Simulation summary

crystal & case & method & remark & vibrational frequency in the harmonic approximation [cm^-1] \\
\hline
clean 2×1-reconstructed Si(001) surface & gain peak (mostly the scissor of BH2 bonded to Si and Sn) in the infrared difference spectrum (after less before, reacting groups only, field normal to the surface, 20 cm-1 line width) of the step BH3(g) → BH2* + H* (at the two atoms of one dimer (bare Si and bare Sn)), 2.4 nm² per periodic cell & r2SCAN+rVV10 & the product may have lower forms & 1063 \\